Simulation summary

interstitial F near the interface of amorphous HfO2 on amorphous InGaZn4O7, 0.0 Å into the amorphous InGaZn4O7 from interface 1, bonded to 2 Hf + 1 Zn at charge -1
functional: TASK
remark: one site in one model; shallow levels aren't counted; includes a wider rearrangement of the stack
stable charge state q for any EF in the a-InGaZn4O7 gap: -1 e

substitutional Si on an Al site near the amorphous Al2O3/amorphous InGaZn4O7 interface, 5.2 Å into the amorphous Al2O3 from interface 1, at a site bonded to 4 O
functional: HISS
remark: one site in one model; shallow levels aren't counted
stable charge state q for any EF in the a-InGaZn4O7 gap: 1 e